Simulation summary

[B3LYP-D4/C-PCM with no outer waters] [Pb(NH3)4(H2O)]²⁺(aq), roughly square pyramidal, singlet: O-H bond length of the most positive H = 0.970 Å, zero-point energy = 450.0 kJ/mol, coordination number of Pb = 5
[ωB97M(2)//PBE0-D3(BJ)] gas-phase reaction Mo(OEt)5 → Mo(OH)(OEt)4 + C2H4 (remark: not checked against measurements): reaction enthalpy at 298 K = 64.6 kJ/mol
[r²SCAN+rVV10//rev-vdW-DF2] cyclo[CCCHCHCH]* on Ni/Si-terminated NiSi(111) (remark: the same calculation in rev-vdW-DF2 missed its lab check): formation energy (against CH4(g) and H2(g)) = 5.95 eV
[scalar-relativistic LDA] He–Cs pair (neutral atoms, isolated), lowest electronic state found, relative to the separate atoms (remark: not checked against measurements): interaction energy (0.1 Å apart) = 7342.8 eV, interaction energy (0.125 Å apart) = 5090.5 eV, interaction energy (0.15 Å apart) = 3732.9 eV, interaction energy (0.2 Å apart) = 2227.8 eV, interaction energy (0.25 Å apart) = 1425.8 eV, interaction energy (0.3 Å apart) = 953.4 eV